formula & system & theory & remark & isotropic hyperfine constant a_iso of ¹³⁹La [MHz] & anisotropic HF constant b of ¹³⁹La (defined by A∥ = a + 2b) [MHz] \\
\hline
A-La2O3 & Hf_La–v_O complex, charge 0, spin 1/2, on the O site with 4 La at a mean 2.39 Å, about Cs symmetry, nucleus: La with 6 O at 2.37 to 2.79 Å, with the most spin, mean of 2 alike & DD-PBE0 on HSE06 geometries & hardly checked against measurements for such a metal; this charge is never the stable one; the orbital term is left out, and may be large; the isotropic part lacks core polarization & 21.3 & -6.09 \\